DFT results

Au2O3Se3S (P2_1, no. 4) / r2SCAN+rVV10 / net magnetic moment μ 0.00 μ_B/atom
Cu2CTe3 (P3_121, no. 152) / r2SCAN+rVV10 / net magnetic moment μ 0.00 μ_B/atom
ScSbN (Pmma, no. 51) / r2SCAN+rVV10 / net magnetic moment μ 0.00 μ_B/atom
BaLa5Ir3 (Pbca) / DFT (r2SCAN) / net magnetic moment μ 0.00 μ_B/atom
Sb4Po4SeS (P2/m, no. 10) / r2SCAN+D4 / net magnetic moment μ 0.00 μ_B/atom
Ba2O(O2) (P4/nmm, no. 129) / DFT (r2SCAN) / net magnetic moment μ 0.00 μ_B/atom
Cs2Au4Sn (F-43m) / DFT (r2SCAN) / net magnetic moment μ 0.00 μ_B/atom
Co4Si3 (Cmcm, no. 63) / DFT (r2SCAN) / net magnetic moment μ 0.09 μ_B/atom
BaAgSb (P-6m2, no. 187) / r2SCAN+rVV10 / net magnetic moment μ 0.00 μ_B/atom
Fe15Ni17 (R-3m, no. 166) / DFT (PBEsol) / net magnetic moment μ 1.54 μ_B/atom
PtOF2 (Cmc2_1, no. 36) / r2SCAN+rVV10 / net magnetic moment μ 0.00 μ_B/atom
Be2SiON2 (C2, no. 5) / DFT (r2SCAN) / net magnetic moment μ 0.00 μ_B/atom
Cu2IrO4 (P-1, no. 2) / DFT (r2SCAN) / net magnetic moment μ 0.14 μ_B/atom
LaAl4Si3 (P-1, no. 2) / DFT (r2SCAN) / net magnetic moment μ 0.00 μ_B/atom
La2GeS (P4/mmm) / r2SCAN+rVV10 / net magnetic moment μ 0.00 μ_B/atom
Li5Fe2AlO8 (C2, no. 5) / r2SCAN+U (remark: the magnetic order is undecided) / net magnetic moment μ 0.50 μ_B/atom
GdBiO3 (P6_3/mmc, no. 194) / DFT (r2SCAN) (remark: the magnetic order is undecided) / net magnetic moment μ 1.40 μ_B/atom
AgSiTe2 (P21/c) / r2SCAN+rVV10 / net magnetic moment μ 0.00 μ_B/atom
Ca2La4Ni3N6 (Immm, no. 71) / DFT (r2SCAN) (remark: the magnetic order is undecided) / net magnetic moment μ 0.00 μ_B/atom
Sc2SeS (R3m) / DFT (r2SCAN) / net magnetic moment μ 0.00 μ_B/atom
FeCr3O8 (Cmmm, no. 65) / DFT (r2SCAN) / net magnetic moment μ 0.33 μ_B/atom
Sr3WP4 (P6_3, no. 173) / DFT (r2SCAN) / net magnetic moment μ 0.00 μ_B/atom
V3Al (Pm-3n, no. 223) / DFT (PBEsol) (remark: the magnetic order is undecided) / net magnetic moment μ 0.15 μ_B/atom
SrC3 (Pm, no. 6) / r2SCAN+rVV10 / net magnetic moment μ 0.00 μ_B/atom
RuRhInSb4 (Cc, no. 9) / r2SCAN+rVV10 / net magnetic moment μ 0.00 μ_B/atom
TiTaF7 (C2/m, no. 12) / r2SCAN+U+rVV10 (remark: the magnetic order is undecided) / net magnetic moment μ 0.11 μ_B/atom
Co2Sc2Se5 (P3m1) / r2SCAN+rVV10 (remark: the magnetic order is undecided) / net magnetic moment μ 0.00 μ_B/atom
Zr8CoNi5Pd3Pb8 (R3m, no. 160) / DFT (PBEsol) (remark: the magnetic order is undecided) / net magnetic moment μ 0.07 μ_B/atom
Co3NiSn2 (P3, no. 143) / DFT (r2SCAN) (remark: the magnetic order is undecided) / net magnetic moment μ 0.91 μ_B/atom
Zr2MoN3 (P-62m, no. 189) / DFT (r2SCAN) / net magnetic moment μ 0.00 μ_B/atom
LiBiSe2 (P3m1, no. 156) / r2SCAN+rVV10 / net magnetic moment μ 0.00 μ_B/atom
Fe2AlS4 (Fd-3m) / DFT (r2SCAN) (remark: the magnetic order is undecided) / net magnetic moment μ 0.00 μ_B/atom